* aqueous-phase scission of the titanium–oxygen bond in Ti(OH)3-OTi(OH)3 (a molecular model for TiO2) by HF, 1 M etchant, 3 more waters treated explicitly, bond from the metal to the incoming group forms first: ωB97M-V/SMD//B3LYP-D4 (remark: this method missed its lab check; the metal has fewer neighbors than in many solids, so may react far more easily than its film; the metal may hold too few waters; ωB97M-V's barriers on metals are below measured ones; forms with a further bridge, which can be much lower, were left out) Gibbs energy barrier at 25 °C (largest rise from the reactants or any minimum reached first) 48.1 kJ/mol, log10 of the Eyring rate per bond in s⁻¹ (25 °C, 1 mol/L of etchant) 4.4
* aqueous-phase scission of the silicon–nitrogen bond in Si(NH2)3-N(CH3)SiH3 (a molecular model for SiCN) by HF, plus 3 explicit H2O, etchant conc. 1 M, proceeding associatively on a path other than the lowest found: ωB97M-V/C-PCM//B3LYP-D4 (remark: this method missed its lab check; ωB97M-V's Si-N barriers are far below those from measured etch rates) Gibbs energy barrier at 25 °C (largest rise from the reactants or any minimum reached first) 53.1 kJ/mol
* the aqueous oxidation of the Si-C bond of Si(OH)3-CH3 (a cluster model of a low-k organosilicate) by peracetic acid, 3 further explicit waters, etchant at 1 mol/L, an alternative to the lowest path found, multistep oxidation: ωB97M-V/SMD//B3LYP-D4 (remark: this method missed its lab check; a structure keeps a stray imaginary mode; probably too high, as this functional overestimates saddles with a long O-O bond) Gibbs energy barrier at 25 °C (largest rise from the reactants or any minimum reached first) 168.5 kJ/mol
* aqueous cleavage of the Si-O bond of Si(OH)-O at a corner of the cube Si8O12, whose other corners bear H (a cluster model of SiO2) by OH⁻, associative attack at 1 molar etchant, with 3 more water molecules included explicitly: r²SCAN-D4/SMD//B3LYP-D4 (remark: this method missed its lab check) Gibbs energy barrier at 25 °C (largest rise from the reactants or any minimum reached first) 67.8 kJ/mol, log10 of the Eyring rate per bond in s⁻¹ (25 °C, 1 mol/L of etchant) 0.9
* aqueous-phase scission of the gallium–antimony bond in GaCl2(H2O)-SbH2 (a molecular model for GaSb) by HF, 1 M etchant, 3 more waters treated explicitly, bond from the metal to the incoming group forms first: LC-ωPBE-D3(BJ)/SMD//B3LYP-D4 (remark: this method missed its lab check; the metal has fewer neighbors than in many solids, so may react far more easily than its film; the metal may hold too few waters; ωB97M-V's barriers on metals are below measured ones) Gibbs energy barrier at 25 °C (largest rise from the reactants or any minimum reached first) 62.8 kJ/mol, log10 of the Eyring rate per bond in s⁻¹ (25 °C, 1 mol/L of etchant) 1.8
* Si–C bond cleavage in the SiC or SiCO cluster model Si(CH2SiH3)2F-CH2SiH3 by HF2⁻ in aqueous solution, plus 3 explicit H2O, etchant conc. 1 M, proceeding associatively on a path other than the lowest found: r²SCAN-D4/SMD//B3LYP-D4 (remark: this method missed its lab check) Gibbs energy barrier at 25 °C (largest rise from the reactants or any minimum reached first) 144.3 kJ/mol
* the aqueous cleavage of the Si-C bond of SiF3-CH3 (a cluster model of a low-k organosilicate) by OH⁻, 1 further explicit water, etchant at 1 mol/L, associative path: LC-ωPBE-D3(BJ)/SMD//B3LYP-D4 (remark: this method missed its lab check; with so few waters the separated reactants lie too high, so the etchant seems too reactive) Gibbs energy barrier at 25 °C (largest rise from the reactants or any minimum reached first) 144.9 kJ/mol, log10 of the Eyring rate per bond in s⁻¹ (25 °C, 1 mol/L of etchant) -12.6
* wet-chemical Si-H bond oxidation by aqueous PAA (peracetic acid) in a Si(SiH3)2(OH)-H cluster representing silicon, 3 additional explicit water molecules, 1 M etchant, stepwise oxidation: r²SCAN-D4/SMD//B3LYP-D4 (remark: this method missed its lab check) Gibbs energy barrier at 25 °C (largest rise from the reactants or any minimum reached first) 73.7 kJ/mol, log10 of the Eyring rate per bond in s⁻¹ (25 °C, 1 mol/L of etchant) -0.1